Relaxed structures from a DFT study of the reaction O-H* + SiH3(NiPr2) → O-SiH3* + HNiPr2 (first ligand exchange) on TiN(111), with a full layer of O in the places of the next N, and H on one O in three

They can include metastable forms and reference structures, such as a clean host or a free molecule. Learned potentials proposed many of the starting structures, and made any amorphous part.

A slab (C6H21N37O24SiTi48), relaxed in r2SCAN+rVV10 with the first 48 atoms held:
137
Lattice="10.3475 0 0 -5.1737 8.9612 0 0 0 27.5" pbc="T T F"
O 1.725 0 6
O 6.898 0 6
O -0.862 1.494 6
O 4.311 1.494 6
O 1.725 2.987 6
O 6.898 2.987 6
O -0.862 4.481 6
O 4.311 4.481 6
O -3.449 5.974 6
O 1.725 5.974 6
O -0.862 7.468 6
O 4.312 7.468 6
Ti 3.449 0 6.95
Ti 8.623 0 6.95
Ti 0.862 1.494 6.95
Ti 6.036 1.494 6.95
Ti -1.725 2.987 6.95
Ti 3.449 2.987 6.95
Ti 0.862 4.481 6.95
Ti 6.036 4.481 6.95
Ti -1.725 5.974 6.95
Ti 3.449 5.974 6.95
Ti -4.311 7.468 6.95
Ti 0.862 7.468 6.95
N 0 0 8.169
N 5.174 0 8.169
N 2.587 1.494 8.169
N 7.761 1.494 8.169
N 0 2.987 8.169
N 5.174 2.987 8.169
N -2.587 4.481 8.169
N 2.587 4.481 8.169
N 0 5.974 8.169
N 5.174 5.974 8.169
N -2.587 7.468 8.169
N 2.587 7.468 8.169
Ti 1.725 0 9.389
Ti 6.898 0 9.389
Ti -0.862 1.494 9.389
Ti 4.311 1.494 9.389
Ti 1.725 2.987 9.389
Ti 6.898 2.987 9.389
Ti -0.862 4.481 9.389
Ti 4.311 4.481 9.389
Ti -3.449 5.974 9.389
Ti 1.725 5.974 9.389
Ti -0.862 7.468 9.389
Ti 4.312 7.468 9.389
N 0.859 1.497 10.613
N 6.034 1.496 10.612
N -1.72 2.986 10.613
N 3.453 2.986 10.613
N 0.86 4.477 10.612
N 6.033 4.476 10.612
N -1.727 5.977 10.612
N 3.447 5.977 10.612
N -4.309 7.467 10.612
N 0.866 7.467 10.611
N -1.727 8.957 10.612
N 3.447 8.957 10.611
Ti 10.346 -0.001 11.834
Ti 2.585 1.492 11.835
Ti 7.76 1.493 11.834
Ti 0.002 2.99 11.849
Ti 5.176 2.984 11.848
Ti 2.587 4.478 11.833
Ti 7.76 4.478 11.834
Ti -0.003 5.973 11.832
Ti 5.172 5.972 11.833
Ti -2.589 7.468 11.848
Ti -0.002 8.958 11.833
Ti 2.587 7.468 11.85
N -0.859 1.499 13.071
N 4.315 1.504 13.066
N 1.711 2.985 13.067
N 6.885 2.987 13.066
N -0.857 4.467 13.067
N 4.315 4.471 13.067
N -3.442 5.982 13.065
N 1.729 5.982 13.062
N -0.874 7.467 13.067
N 4.297 7.468 13.064
N -3.442 8.949 13.066
N 1.731 8.95 13.063
Ti 3.492 0.068 14.249
Ti 0.902 1.42 14.248
Ti 6.075 1.425 14.238
Ti 3.366 2.99 14.249
Ti 0.904 4.548 14.246
Ti 6.075 4.55 14.248
Ti -1.681 5.904 14.247
Ti 0.8 7.468 14.248
Ti 5.957 7.465 14.237
Ti 8.651 0.051 14.265
Ti 8.54 2.981 14.25
Ti 3.478 5.923 14.253
O 2.587 1.491 15.269
O 7.759 1.49 15.272
O 2.586 4.481 15.273
O 7.759 4.479 15.271
O 0.003 5.971 15.262
O 5.172 5.967 15.26
O -0.001 8.959 15.265
O 5.172 8.959 15.271
O 0.001 2.988 15.382
O 5.173 2.984 15.384
O -2.589 7.466 15.382
O 2.582 7.466 15.387
H 0.014 3.003 16.344
H 5.175 2.966 16.346
H -2.591 7.469 16.345
H 2.528 7.436 16.408
H 6.315 0.43 17.216
H 5.005 7.713 17.196
H 3.568 5.647 17.404
H -0.147 7.224 17.672
H 1.069 5.111 17.809
H 5.774 6.313 17.932
H 8.683 0.121 18.072
C 4.998 7.067 18.073
N 2.485 7.271 18.098
C 3.666 6.347 18.242
C 6.611 0.552 18.257
H 6.86 1.602 18.424
Si 0.93 6.481 18.353
C 2.652 8.662 18.609
H 5.755 0.31 18.895
H 5.258 7.659 18.953
H 4.511 4.823 19.504
C 3.666 5.515 19.526
H 2.759 4.915 19.628
H 0.569 6.377 19.797
C 2.918 8.754 20.111
H 8.145 0.843 20.406
H 3.763 6.134 20.418
H 3.852 8.28 20.405
H 2.106 8.289 20.676

A slab (C6H21N37O24SiTi48), relaxed in r2SCAN+rVV10 with the first 48 atoms held:
137
Lattice="10.3475 0 0 -5.1737 8.9612 0 0 0 27.5" pbc="T T F"
O 1.725 0 6
O 6.898 0 6
O -0.862 1.494 6
O 4.311 1.494 6
O 1.725 2.987 6
O 6.898 2.987 6
O -0.862 4.481 6
O 4.311 4.481 6
O -3.449 5.974 6
O 1.725 5.974 6
O -0.862 7.468 6
O 4.312 7.468 6
Ti 3.449 0 6.95
Ti 8.623 0 6.95
Ti 0.862 1.494 6.95
Ti 6.036 1.494 6.95
Ti -1.725 2.987 6.95
Ti 3.449 2.987 6.95
Ti 0.862 4.481 6.95
Ti 6.036 4.481 6.95
Ti -1.725 5.974 6.95
Ti 3.449 5.974 6.95
Ti -4.311 7.468 6.95
Ti 0.862 7.468 6.95
N 0 0 8.169
N 5.174 0 8.169
N 2.587 1.494 8.169
N 7.761 1.494 8.169
N 0 2.987 8.169
N 5.174 2.987 8.169
N -2.587 4.481 8.169
N 2.587 4.481 8.169
N 0 5.974 8.169
N 5.174 5.974 8.169
N -2.587 7.468 8.169
N 2.587 7.468 8.169
Ti 1.725 0 9.389
Ti 6.898 0 9.389
Ti -0.862 1.494 9.389
Ti 4.311 1.494 9.389
Ti 1.725 2.987 9.389
Ti 6.898 2.987 9.389
Ti -0.862 4.481 9.389
Ti 4.311 4.481 9.389
Ti -3.449 5.974 9.389
Ti 1.725 5.974 9.389
Ti -0.862 7.468 9.389
Ti 4.312 7.468 9.389
N 0.859 1.497 10.613
N 6.034 1.496 10.612
N -1.721 2.986 10.612
N 3.453 2.987 10.612
N 0.86 4.477 10.612
N 6.033 4.476 10.613
N -1.727 5.977 10.613
N 3.447 5.977 10.612
N -4.308 7.467 10.612
N 0.866 7.467 10.612
N -1.727 8.956 10.613
N 3.447 8.957 10.612
Ti 2.586 1.492 11.833
Ti 7.76 1.493 11.833
Ti 0.001 2.99 11.848
Ti 5.175 2.984 11.848
Ti 2.588 4.479 11.833
Ti 7.76 4.478 11.834
Ti -0.002 5.974 11.834
Ti 5.172 5.973 11.835
Ti -2.59 7.467 11.848
Ti 2.587 7.467 11.85
Ti 0 8.958 11.835
Ti 5.173 8.96 11.834
N -0.859 1.5 13.067
N 4.315 1.503 13.064
N 1.71 2.984 13.065
N 6.884 2.988 13.065
N -0.858 4.467 13.066
N 4.316 4.471 13.067
N -3.443 5.983 13.068
N 1.728 5.983 13.064
N -0.871 7.466 13.069
N 4.3 7.467 13.063
N -3.442 8.948 13.067
N 1.729 8.948 13.064
Ti 3.491 0.068 14.247
Ti 0.9 1.419 14.248
Ti 6.074 1.425 14.238
Ti 3.366 2.987 14.244
Ti 8.539 2.983 14.248
Ti 0.899 4.547 14.244
Ti -1.682 5.903 14.248
Ti 3.479 5.924 14.249
Ti 5.954 7.466 14.248
Ti 8.651 0.047 14.251
Ti 6.073 4.551 14.251
Ti 0.801 7.466 14.263
O 2.586 1.492 15.267
O 7.755 1.492 15.262
O 2.581 4.477 15.26
O 7.759 4.478 15.27
O 0.001 5.969 15.267
O 5.173 5.974 15.269
O -0.002 8.96 15.267
O 5.174 8.957 15.267
O -0.002 2.984 15.383
O 5.17 2.985 15.383
O -2.585 7.466 15.382
O 2.592 7.467 15.398
H 0.007 2.996 16.346
H 5.165 2.971 16.345
H -2.57 7.466 16.344
H 2.612 7.458 16.412
H 8.908 0.776 17.149
H 3.531 5.017 17.146
H 6.281 0.465 17.302
H 0.031 7.107 17.84
H 4.694 7.183 17.832
H 1.298 5.078 17.959
H 5.012 4.883 18.099
C 3.971 5.214 18.122
C 8.963 0.643 18.228
N 2.648 7.365 18.19
C 6.485 0.52 18.373
H 9.934 0.217 18.473
Si 1.172 6.445 18.5
C 3.962 6.694 18.483
H 6.578 1.571 18.655
H 8.906 1.629 18.696
C 2.613 8.769 18.726
H 5.624 0.116 18.908
H 3.444 4.615 18.87
H 2.671 8.712 19.822
C 4.406 6.839 19.94
H 0.884 6.362 19.964
H 5.328 6.275 20.088
H 4.598 7.869 20.236
H 3.651 6.425 20.614

A slab (C6H21N37O24SiTi48), relaxed in r2SCAN+rVV10 with the first 48 atoms held:
137
Lattice="10.3475 0 0 -5.1737 8.9612 0 0 0 27.5" pbc="T T F"
O 1.725 0 6
O 6.898 0 6
O -0.862 1.494 6
O 4.311 1.494 6
O 1.725 2.987 6
O 6.898 2.987 6
O -0.862 4.481 6
O 4.311 4.481 6
O -3.449 5.974 6
O 1.725 5.974 6
O -0.862 7.468 6
O 4.312 7.468 6
Ti 3.449 0 6.95
Ti 8.623 0 6.95
Ti 0.862 1.494 6.95
Ti 6.036 1.494 6.95
Ti -1.725 2.987 6.95
Ti 3.449 2.987 6.95
Ti 0.862 4.481 6.95
Ti 6.036 4.481 6.95
Ti -1.725 5.974 6.95
Ti 3.449 5.974 6.95
Ti -4.311 7.468 6.95
Ti 0.862 7.468 6.95
N 0 0 8.169
N 5.174 0 8.169
N 2.587 1.494 8.169
N 7.761 1.494 8.169
N 0 2.987 8.169
N 5.174 2.987 8.169
N -2.587 4.481 8.169
N 2.587 4.481 8.169
N 0 5.974 8.169
N 5.174 5.974 8.169
N -2.587 7.468 8.169
N 2.587 7.468 8.169
Ti 1.725 0 9.389
Ti 6.898 0 9.389
Ti -0.862 1.494 9.389
Ti 4.311 1.494 9.389
Ti 1.725 2.987 9.389
Ti 6.898 2.987 9.389
Ti -0.862 4.481 9.389
Ti 4.311 4.481 9.389
Ti -3.449 5.974 9.389
Ti 1.725 5.974 9.389
Ti -0.862 7.468 9.389
Ti 4.312 7.468 9.389
N 0.86 1.497 10.612
N 6.033 1.496 10.612
N -1.721 2.987 10.613
N 3.453 2.987 10.613
N 0.861 4.477 10.612
N 6.033 4.476 10.613
N -1.727 5.978 10.612
N 3.447 5.977 10.612
N -4.308 7.467 10.612
N 0.866 7.467 10.612
N -1.727 8.957 10.612
N 3.446 8.957 10.611
Ti 2.585 1.493 11.835
Ti 7.759 1.493 11.831
Ti 0.002 2.99 11.848
Ti 5.175 2.984 11.85
Ti -2.587 4.48 11.835
Ti 2.588 4.48 11.836
Ti -0.002 5.974 11.834
Ti 5.172 5.971 11.835
Ti -2.591 7.467 11.848
Ti -0.002 8.959 11.833
Ti 5.173 8.96 11.831
Ti 2.586 7.466 11.851
N -0.859 1.501 13.064
N 4.315 1.503 13.067
N 1.711 2.986 13.066
N 6.884 2.987 13.067
N -0.858 4.467 13.067
N 4.315 4.472 13.071
N -3.443 5.981 13.066
N 1.731 5.982 13.067
N -0.872 7.467 13.068
N 4.298 7.464 13.063
N -3.442 8.949 13.065
N 1.728 8.95 13.062
Ti 8.653 0.049 14.248
Ti 0.9 1.42 14.245
Ti 6.074 1.421 14.243
Ti 3.366 2.987 14.248
Ti 8.54 2.982 14.247
Ti 0.899 4.547 14.242
Ti -1.684 5.902 14.248
Ti 5.957 7.465 14.237
Ti 3.493 0.067 14.25
Ti 6.072 4.551 14.252
Ti 3.48 5.922 14.266
Ti 0.804 7.466 14.255
O 10.345 0 15.261
O 2.584 1.49 15.268
O 7.757 1.487 15.26
O 2.586 4.478 15.272
O 7.76 4.477 15.271
O -0.005 5.975 15.262
O 5.174 5.974 15.273
O -0.001 8.958 15.273
O -0.001 2.982 15.383
O 5.174 2.982 15.383
O -2.591 7.467 15.383
O 2.59 7.471 15.389
H 0.001 2.958 16.346
H 5.181 2.96 16.345
H -2.61 7.47 16.345
H 2.601 7.545 16.41
H 1.634 5.276 17.198
H 5.003 7.813 17.214
H 0.543 7.543 17.42
H 8.917 1.046 17.67
H 6.48 1.017 17.806
H 0.043 5.293 17.946
C 1.082 5.598 18.08
H 3.573 5.906 18.072
N 2.495 7.686 18.099
C 1.11 7.111 18.253
C 4.963 7.503 18.256
Si 7.742 0.468 18.35
H 5.759 6.776 18.433
C 3.627 6.859 18.609
H 5.165 8.375 18.886
H 1.477 5.078 18.956
H -0.618 7.114 19.534
C 0.397 7.518 19.544
H 0.31 8.603 19.64
H 7.829 0.836 19.794
C 3.58 6.581 20.111
H 2.708 6.001 20.407
H 4.468 6.014 20.402
H 0.9 7.138 20.432
H 3.578 7.515 20.677

A slab (C6H21N37O24SiTi48), relaxed in r2SCAN+rVV10 with the first 48 atoms held:
137
Lattice="10.3475 0 0 -5.1737 8.9612 0 0 0 27.5" pbc="T T F"
O 1.725 0 6
O 6.898 0 6
O -0.862 1.494 6
O 4.312 1.494 6
O 1.725 2.987 6
O 6.898 2.987 6
O -0.862 4.481 6
O 4.312 4.481 6
O -3.449 5.974 6
O 1.725 5.974 6
O -0.862 7.468 6
O 4.312 7.468 6
Ti 3.449 0 6.95
Ti 8.623 0 6.95
Ti 0.862 1.494 6.95
Ti 6.036 1.494 6.95
Ti -1.725 2.987 6.95
Ti 3.449 2.987 6.95
Ti 0.862 4.481 6.95
Ti 6.036 4.481 6.95
Ti -1.725 5.974 6.95
Ti 3.449 5.974 6.95
Ti -4.312 7.468 6.95
Ti 0.862 7.468 6.95
N 0 0 8.17
N 5.174 0 8.17
N 2.587 1.494 8.17
N 7.761 1.494 8.17
N 0 2.987 8.17
N 5.174 2.987 8.17
N -2.587 4.481 8.17
N 2.587 4.481 8.17
N 0 5.974 8.17
N 5.174 5.974 8.17
N -2.587 7.468 8.17
N 2.587 7.468 8.17
Ti 1.725 0 9.389
Ti 6.898 0 9.389
Ti -0.862 1.494 9.389
Ti 4.312 1.494 9.389
Ti 1.725 2.987 9.389
Ti 6.898 2.987 9.389
Ti -0.862 4.481 9.389
Ti 4.312 4.481 9.389
Ti -3.449 5.974 9.389
Ti 1.725 5.974 9.389
Ti -0.862 7.468 9.389
Ti 4.312 7.468 9.389
N 0.86 1.497 10.613
N 6.034 1.496 10.611
N -1.721 2.986 10.612
N 3.453 2.987 10.613
N 0.86 4.478 10.611
N 6.034 4.476 10.613
N -1.727 5.978 10.613
N 3.447 5.977 10.611
N -4.308 7.467 10.612
N 0.866 7.467 10.611
N -1.727 8.956 10.612
N 3.447 8.957 10.612
Ti 2.586 1.493 11.834
Ti 7.76 1.493 11.832
Ti 0.001 2.991 11.849
Ti 5.175 2.983 11.848
Ti -2.586 4.479 11.835
Ti 2.587 4.479 11.834
Ti -0.002 5.975 11.834
Ti 5.173 5.972 11.833
Ti -2.59 7.467 11.849
Ti -0.001 8.958 11.834
Ti 5.173 8.96 11.833
Ti 2.586 7.466 11.85
N -0.859 1.501 13.066
N 4.315 1.503 13.066
N 1.711 2.984 13.066
N 6.885 2.989 13.065
N -0.857 4.468 13.067
N 4.316 4.471 13.068
N -3.443 5.983 13.067
N 1.728 5.984 13.066
N -0.871 7.467 13.071
N 4.299 7.465 13.062
N -3.441 8.949 13.067
N 1.729 8.948 13.062
Ti 0.899 1.419 14.247
Ti 6.073 1.425 14.236
Ti 3.366 2.987 14.248
Ti 8.539 2.983 14.248
Ti 0.901 4.545 14.24
Ti -1.683 5.903 14.249
Ti 5.954 7.464 14.244
Ti 8.65 0.05 14.25
Ti 3.493 0.068 14.252
Ti 6.073 4.552 14.251
Ti 3.478 5.923 14.256
Ti 0.801 7.467 14.264
O 5.174 -0.001 15.271
O 2.584 1.492 15.27
O 7.759 1.491 15.263
O 2.59 4.477 15.261
O 7.759 4.478 15.268
O -0.001 5.972 15.271
O 5.17 5.973 15.274
O 5.171 8.955 15.262
O -0.002 2.985 15.382
O 5.174 2.983 15.382
O -2.591 7.466 15.382
O 2.586 7.471 15.389
H -0.01 2.984 16.345
H 5.189 2.964 16.344
H -2.616 7.461 16.344
H 2.634 7.511 16.411
H 6.799 0.745 17.209
H 1.17 5.507 17.194
H 3.674 5.735 17.428
H 9.318 0.782 17.66
H 5.371 7.64 17.827
H 1.998 4.152 17.95
C 1.725 5.201 18.08
H 0.709 7.499 18.058
N 2.791 7.485 18.098
C 6.541 0.549 18.249
C 3.008 6.003 18.256
H 5.506 0.859 18.413
Si 4.247 8.445 18.354
C 1.497 8.033 18.6
H 7.177 1.169 18.889
H 1.072 5.274 18.951
H 3.895 4.525 19.545
C 3.717 5.604 19.552
H 4.689 6.09 19.655
H 4.505 8.721 19.798
C 1.275 7.85 20.102
H 3.124 5.839 20.436
H 1.211 6.804 20.395
H 0.338 8.332 20.39
H 2.081 8.317 20.671

A slab (H6N36O24SiTi48), relaxed in r2SCAN+rVV10 with the first 48 atoms held:
115
Lattice="10.3475 0 0 -5.1737 8.9612 0 0 0 27.5" pbc="T T F"
O 1.725 0 6
O 6.898 0 6
O -0.862 1.494 6
O 4.311 1.494 6
O 1.725 2.987 6
O 6.898 2.987 6
O -0.862 4.481 6
O 4.311 4.481 6
O -3.449 5.974 6
O 1.725 5.974 6
O -0.862 7.468 6
O 4.312 7.468 6
Ti 3.449 0 6.95
Ti 8.623 0 6.95
Ti 0.862 1.494 6.95
Ti 6.036 1.494 6.95
Ti -1.725 2.987 6.95
Ti 3.449 2.987 6.95
Ti 0.862 4.481 6.95
Ti 6.036 4.481 6.95
Ti -1.725 5.974 6.95
Ti 3.449 5.974 6.95
Ti -4.311 7.468 6.95
Ti 0.862 7.468 6.95
N 0 0 8.169
N 5.174 0 8.169
N 2.587 1.494 8.169
N 7.761 1.494 8.169
N 0 2.987 8.169
N 5.174 2.987 8.169
N -2.587 4.481 8.169
N 2.587 4.481 8.169
N 0 5.974 8.169
N 5.174 5.974 8.169
N -2.587 7.468 8.169
N 2.587 7.468 8.169
Ti 1.725 0 9.389
Ti 6.898 0 9.389
Ti -0.862 1.494 9.389
Ti 4.311 1.494 9.389
Ti 1.725 2.987 9.389
Ti 6.898 2.987 9.389
Ti -0.862 4.481 9.389
Ti 4.311 4.481 9.389
Ti -3.449 5.974 9.389
Ti 1.725 5.974 9.389
Ti -0.862 7.468 9.389
Ti 4.312 7.468 9.389
N 0.859 1.497 10.611
N 6.033 1.497 10.611
N -1.72 2.986 10.612
N 3.453 2.987 10.611
N 0.859 4.476 10.611
N 6.034 4.477 10.611
N -1.727 5.977 10.611
N 3.447 5.977 10.611
N -4.307 7.467 10.611
N 0.866 7.467 10.611
N -1.727 8.956 10.611
N 3.446 8.957 10.609
Ti 2.585 1.493 11.829
Ti 7.759 1.492 11.832
Ti 0 2.988 11.849
Ti 5.175 2.987 11.849
Ti 2.585 4.479 11.833
Ti 7.76 4.478 11.834
Ti -0.001 5.972 11.831
Ti 5.173 5.974 11.832
Ti -2.588 7.467 11.848
Ti 2.588 7.467 11.848
Ti 0 8.96 11.83
Ti 5.173 8.958 11.83
N -0.858 1.499 13.066
N 4.316 1.504 13.065
N 1.711 2.985 13.065
N 6.884 2.986 13.068
N -0.858 4.467 13.068
N 4.316 4.472 13.067
N -3.442 5.983 13.068
N 1.729 5.983 13.063
N -0.873 7.465 13.067
N 4.299 7.466 13.063
N -3.443 8.949 13.065
N 1.73 8.95 13.063
Ti 3.49 0.07 14.249
Ti 8.657 0.058 14.243
Ti 0.902 1.42 14.248
Ti 6.076 1.423 14.249
Ti 3.366 2.988 14.247
Ti 0.901 4.548 14.248
Ti 3.483 5.912 14.244
Ti 0.79 7.465 14.244
Ti 5.954 7.466 14.249
Ti 8.539 2.982 14.251
Ti 6.074 4.551 14.252
Ti -1.682 5.901 14.252
O 2.586 1.49 15.263
O 7.758 1.484 15.268
O 2.585 4.478 15.26
O 7.759 4.478 15.267
O 0.004 5.975 15.269
O 5.168 5.975 15.269
O -0.003 8.96 15.259
O 5.173 8.959 15.259
O -0.001 2.983 15.38
O 5.172 2.985 15.38
O -2.587 7.467 15.38
O 2.584 7.466 15.436
H 0.002 2.983 16.342
H 5.168 2.981 16.343
H -2.586 7.47 16.343
Si 2.586 7.467 17.114
H 2.751 6.075 17.587
H 1.298 8.021 17.585
H 3.708 8.308 17.583

A slab (H6N36O24SiTi48), relaxed in r2SCAN+rVV10 with the first 48 atoms held:
115
Lattice="10.3475 0 0 -5.1737 8.9612 0 0 0 27.5" pbc="T T F"
O 1.725 0 6
O 6.898 0 6
O -0.862 1.494 6
O 4.311 1.494 6
O 1.725 2.987 6
O 6.898 2.987 6
O -0.862 4.481 6
O 4.311 4.481 6
O -3.449 5.974 6
O 1.725 5.974 6
O -0.862 7.468 6
O 4.312 7.468 6
Ti 3.449 0 6.95
Ti 8.623 0 6.95
Ti 0.862 1.494 6.95
Ti 6.036 1.494 6.95
Ti -1.725 2.987 6.95
Ti 3.449 2.987 6.95
Ti 0.862 4.481 6.95
Ti 6.036 4.481 6.95
Ti -1.725 5.974 6.95
Ti 3.449 5.974 6.95
Ti -4.311 7.468 6.95
Ti 0.862 7.468 6.95
N 0 0 8.169
N 5.174 0 8.169
N 2.587 1.494 8.169
N 7.761 1.494 8.169
N 0 2.987 8.169
N 5.174 2.987 8.169
N -2.587 4.481 8.169
N 2.587 4.481 8.169
N 0 5.974 8.169
N 5.174 5.974 8.169
N -2.587 7.468 8.169
N 2.587 7.468 8.169
Ti 1.725 0 9.389
Ti 6.898 0 9.389
Ti -0.862 1.494 9.389
Ti 4.311 1.494 9.389
Ti 1.725 2.987 9.389
Ti 6.898 2.987 9.389
Ti -0.862 4.481 9.389
Ti 4.311 4.481 9.389
Ti -3.449 5.974 9.389
Ti 1.725 5.974 9.389
Ti -0.862 7.468 9.389
Ti 4.312 7.468 9.389
N 0.859 1.497 10.611
N 6.033 1.497 10.611
N -1.72 2.986 10.611
N 3.453 2.987 10.611
N 0.859 4.476 10.611
N 6.033 4.477 10.61
N -1.727 5.977 10.611
N 3.447 5.977 10.611
N -4.307 7.467 10.611
N 0.866 7.467 10.611
N -1.727 8.957 10.611
N 3.446 8.957 10.609
Ti 2.585 1.493 11.831
Ti 7.759 1.492 11.831
Ti 0.001 2.988 11.849
Ti 5.175 2.986 11.849
Ti 2.585 4.479 11.833
Ti 7.76 4.478 11.831
Ti -0.001 5.972 11.83
Ti 5.173 5.974 11.832
Ti -2.589 7.468 11.848
Ti 2.588 7.467 11.848
Ti 0 8.96 11.831
Ti 5.173 8.958 11.831
N -0.858 1.499 13.066
N 4.316 1.504 13.067
N 1.711 2.985 13.068
N 6.884 2.985 13.067
N -0.858 4.468 13.067
N 4.315 4.472 13.067
N -3.443 5.983 13.067
N 1.729 5.982 13.063
N -0.873 7.466 13.066
N 4.299 7.466 13.063
N -3.443 8.949 13.067
N 1.729 8.95 13.063
Ti 8.657 0.057 14.242
Ti 3.366 2.989 14.249
Ti 8.54 2.983 14.249
Ti 0.903 4.549 14.25
Ti 3.483 5.913 14.243
Ti 0.79 7.464 14.242
Ti 3.491 0.07 14.251
Ti 0.901 1.42 14.25
Ti 6.077 1.421 14.251
Ti 6.075 4.55 14.25
Ti -1.683 5.901 14.25
Ti 5.953 7.467 14.251
O 2.586 1.49 15.265
O 7.761 1.488 15.264
O 2.587 4.482 15.265
O 7.76 4.478 15.265
O -0.001 5.975 15.264
O 5.17 5.971 15.264
O 0 8.955 15.265
O 5.168 8.959 15.265
O -0.001 2.985 15.38
O 5.173 2.985 15.38
O -2.589 7.466 15.38
O 2.584 7.466 15.437
H -0.001 2.989 16.343
H 5.174 2.981 16.343
H -2.588 7.466 16.343
Si 2.581 7.467 17.113
H 1.823 6.287 17.584
H 3.98 7.404 17.587
H 1.936 8.714 17.58

A slab (H6N36O24SiTi48), relaxed in r2SCAN+rVV10 with the first 48 atoms held:
115
Lattice="10.3475 0 0 -5.1737 8.9612 0 0 0 27.5" pbc="T T F"
O 1.725 0 6
O 6.898 0 6
O -0.862 1.494 6
O 4.311 1.494 6
O 1.725 2.987 6
O 6.898 2.987 6
O -0.862 4.481 6
O 4.311 4.481 6
O -3.449 5.974 6
O 1.725 5.974 6
O -0.862 7.468 6
O 4.312 7.468 6
Ti 3.449 0 6.95
Ti 8.623 0 6.95
Ti 0.862 1.494 6.95
Ti 6.036 1.494 6.95
Ti -1.725 2.987 6.95
Ti 3.449 2.987 6.95
Ti 0.862 4.481 6.95
Ti 6.036 4.481 6.95
Ti -1.725 5.974 6.95
Ti 3.449 5.974 6.95
Ti -4.311 7.468 6.95
Ti 0.862 7.468 6.95
N 0 0 8.169
N 5.174 0 8.169
N 2.587 1.494 8.169
N 7.761 1.494 8.169
N 0 2.987 8.169
N 5.174 2.987 8.169
N -2.587 4.481 8.169
N 2.587 4.481 8.169
N 0 5.974 8.169
N 5.174 5.974 8.169
N -2.587 7.468 8.169
N 2.587 7.468 8.169
Ti 1.725 0 9.389
Ti 6.898 0 9.389
Ti -0.862 1.494 9.389
Ti 4.311 1.494 9.389
Ti 1.725 2.987 9.389
Ti 6.898 2.987 9.389
Ti -0.862 4.481 9.389
Ti 4.311 4.481 9.389
Ti -3.449 5.974 9.389
Ti 1.725 5.974 9.389
Ti -0.862 7.468 9.389
Ti 4.312 7.468 9.389
N 8.62 0 10.613
N 0.864 1.498 10.612
N 6.039 1.491 10.613
N -1.72 2.987 10.613
N 3.456 2.985 10.613
N 0.863 4.48 10.614
N 6.032 4.479 10.615
N -1.732 5.977 10.614
N 3.447 5.976 10.61
N 0.861 7.463 10.611
N 6.034 7.47 10.612
N -1.728 8.955 10.613
Ti -0.004 0.012 11.838
Ti 2.593 1.492 11.845
Ti 7.762 1.505 11.828
Ti 5.19 2.971 11.843
Ti 2.593 4.47 11.821
Ti 7.757 4.472 11.847
Ti -0.017 5.971 11.829
Ti 5.171 5.976 11.84
Ti -2.602 7.466 11.84
Ti 2.581 7.47 11.848
Ti -0.003 8.96 11.833
Ti 0 2.989 11.851
N 4.309 1.506 13.055
N 9.48 1.493 13.076
N 1.706 2.984 13.065
N 6.885 2.988 13.069
N -0.854 4.473 13.057
N 4.308 4.482 13.072
N -3.437 5.985 13.069
N 1.73 5.982 13.061
N 4.305 7.45 13.052
N -0.857 7.468 13.076
N -3.44 8.945 13.068
N 1.724 8.955 13.06
Ti 6.01 1.436 14.192
Ti 3.366 2.996 14.242
Ti 8.583 3.027 14.199
Ti 0.906 4.547 14.238
Ti 6.076 4.548 14.247
Ti 3.496 8.906 14.233
Ti 3.495 0.062 14.25
Ti 0.903 1.419 14.25
Ti -1.687 5.902 14.252
Ti 3.455 5.975 14.334
Ti 0.852 7.468 14.332
Ti 5.962 7.47 14.252
O 2.579 7.469 15.249
O 10.34 0.009 15.273
O 2.59 1.494 15.261
O 2.591 4.482 15.261
O 7.759 4.468 15.275
O -0.001 5.977 15.262
O 5.171 5.965 15.266
O 0.009 8.96 15.278
O 7.754 1.48 15.447
O 0.005 2.992 15.374
O 5.165 2.986 15.373
O -2.586 7.465 15.384
H 0.004 3.013 16.338
H 5.148 2.976 16.336
H -2.585 7.463 16.347
Si 7.746 1.41 17.109
H 7.752 0.009 17.568
H 6.541 2.113 17.618
H 8.941 2.126 17.624
